hybrid DFT (HSE06) predicts that the Zr<sub>3</sub>NbN<sub>3</sub>(001) surface (space group Cmcm, orthorhombic) (film 6.9 angstroms in thickness) (remark: doubtful: it includes the strain energy of another functional's geometry) has a surface energy of 1.69 J/m². HSEsol predicts that the (100) surface of Ba2Au (space group I4/mcm) (7.8 Å film) (remark: doubtful: it includes the strain energy of another functional's geometry) has a surface energy of 0.22 J/m². DFT (r2SCAN) gives the PtAgCu<sub>2</sub>(100) surface (space group I4/mmm, tetragonal) (film 4.0 angstroms in thickness) a surface energy of 1.43 J/m². GAM gives the CoPd(0001) surface (space group R-3m, rhombohedral) (film 8.4 angstroms in thickness) (remark: doubtful: it includes the strain energy of another functional's geometry) a surface energy of 0.90 J/m². vdW-DF2 predicts that the KO<sub>3</sub>I(010) surface (space group P2<sub>1</sub>/m, monoclinic) (film 6.4 angstroms in thickness) (remark: doubtful: it includes the strain energy of another functional's geometry) has a surface energy of 0.34 J/m². LDA+U predicts that the (010) surface of MnZnF4 (space group P21/c) (9.6 Å film) (remark: not the ground state; doubtful: it includes the strain energy of another functional's geometry) has a surface energy of 0.75 J/m². PET-MAD-S 1.6 (machine-learned potential) gives the (010) surface of GaTaO4 (space group Pna21) (13.9 Å film) a surface energy of 1.79 J/m². vdW-DF2 predicts that the W<sub>2</sub>Pt<sub>3</sub>Pd(110) surface (space group Pmm2, orthorhombic) (film 9.0 angstroms in thickness) (remark: doubtful: it includes the strain energy of another functional's geometry) has a surface energy of 1.38 J/m². MACE-MPA-0 (machine-learned potential) gives the MnFe<sub>7</sub>(100) surface (space group Cmmm, orthorhombic) (film 5.6 angstroms in thickness) a surface energy of 2.56 J/m². WC predicts that the (110) surface of Y4AgZn (space group P4/mmm) (7.5 Å film) (remark: doubtful: it includes the strain energy of another functional's geometry) has a surface energy of 1.01 J/m². SevenNet-l3i5 (machine-learned potential) gives the Sc<sub>2</sub>Zr<sub>2</sub>Ag(110) surface (space group I4/mmm, tetragonal) (film 9.0 angstroms in thickness) a surface energy of 0.84 J/m². DFT (r2SCAN) predicts that the SbP<sub>5</sub>(001) surface (space group P2<sub>1</sub>/m, monoclinic) (film 10.8 angstroms in thickness) has a surface energy of 0.37 J/m². optB88-vdW predicts that the (100) surface of CaCu2GaGe (space group Imm2) (12.0 Å film) (remark: doubtful: it includes the strain energy of another functional's geometry) has a surface energy of 1.15 J/m². hybrid DFT (HSE06) gives the Sc<sub>2</sub>V<sub>2</sub>O<sub>7</sub>(010) surface (space group C2/m, monoclinic) (film 4.4 angstroms in thickness) a surface energy of 1.38 J/m². hybrid DFT (HSE06) gives the Cs<sub>2</sub>PbF<sub>6</sub>(11-20) surface (space group P-3m1, trigonal) (film 6.4 angstroms in thickness) a surface energy of 0.22 J/m². MACE-MPA-0 (machine-learned potential) predicts that the YFe<sub>4</sub>Sn<sub>6</sub>(001) surface (space group I-42m, tetragonal) (film 9.4 angstroms in thickness) has a surface energy of 0.84 J/m². hybrid DFT (HSE06) gives the Au<sub>3</sub>Ag<sub>7</sub>(001) surface (space group C2/m, monoclinic) (film 14.3 angstroms in thickness) (remark: doubtful: it includes the strain energy of another functional's geometry) a surface energy of 0.99 J/m². DFT (r2SCAN) gives the Fe<sub>4</sub>ZnGa(010) surface (space group C2/m, monoclinic) (film 6.0 angstroms in thickness) a surface energy of 1.99 J/m². hybrid DFT (HSE06) predicts that the Zr<sub>5</sub>Ag(101) surface (space group P4/mmm, tetragonal) (film 12.2 angstroms in thickness) (remark: doubtful: it includes the strain energy of another functional's geometry) has a surface energy of 1.77 J/m². DFT (r2SCAN) gives the MgY<sub>3</sub>Ir<sub>2</sub>RhZn<sub>2</sub>(010) surface (space group Amm2, orthorhombic) (film 6.2 angstroms in thickness) a surface energy of 1.57 J/m². HSEsol gives the VW<sub>3</sub>Cr<sub>4</sub>(110) surface (space group P4/mmm, tetragonal) (film 6.3 angstroms in thickness) (remark: doubtful: it includes the strain energy of another functional's geometry) a surface energy of 4.08 J/m². hybrid DFT (HSE06) predicts that the Ba<sub>2</sub>GeNAs(010) surface (space group P2<sub>1</sub>/m, monoclinic) (film 8.4 angstroms in thickness) has a surface energy of 0.40 J/m². DFT (r2SCAN) gives the Ga<sub>2</sub>Sn<sub>2</sub>Bi(100) surface (space group P4/mbm, tetragonal) (film 8.6 angstroms in thickness) a surface energy of 0.34 J/m². HSE12s gives the (100) surface of RhPt2B (space group Pmmn) (4.2 Å film) (remark: doubtful: it includes the strain energy of another functional's geometry) a surface energy of 2.24 J/m². DFT-PBEsol predicts that the ScHfSn(100) surface (space group P4/nmm, tetragonal) (film 8.4 angstroms in thickness) has a surface energy of 1.68 J/m². EAM (force field) gives the CoNi<sub>2</sub>(0001) surface (space group P-3m1, trigonal) (film 12.0 angstroms in thickness) a surface energy of 1.80 J/m². hybrid DFT (HSE06) gives the (110) surface of MoRu2Al (space group P4/mmm) (8.4 Å film) (remark: doubtful: it includes the strain energy of another functional's geometry) a surface energy of 2.82 J/m². r²SCAN+SOC gives the Sc<sub>4</sub>HfN<sub>5</sub>(010) surface (space group Immm, orthorhombic) (film 4.5 angstroms in thickness) (remark: doubtful: it includes the strain energy of another functional's geometry) a surface energy of 1.52 J/m². hybrid DFT (HSE06) gives the Mg<sub>3</sub>Zr<sub>4</sub>(101) surface (space group I4/mmm, tetragonal) (film 9.1 angstroms in thickness) (remark: doubtful: it includes the strain energy of another functional's geometry) a surface energy of 1.59 J/m². DFT (LDA) gives the MoNi<sub>2</sub>Zn(110) surface (space group P4/mmm, tetragonal) (film 9.3 angstroms in thickness) (remark: doubtful: it includes the strain energy of another functional's geometry) a surface energy of 2.64 J/m². PET-MAD-S 1.6 (machine-learned potential) predicts that the (110) surface of RhAuGa3 (space group C2/m) (8.7 Å film) (remark: doubtful: the cells may differ in a second way, such as a distortion that only some of them made, so their differences needn't come from the stated change) has a surface energy of 0.83 J/m². DFT (r2SCAN) predicts that the (010) surface of NbPtSi (space group Pnma) (7.6 Å film) has a surface energy of 2.45 J/m².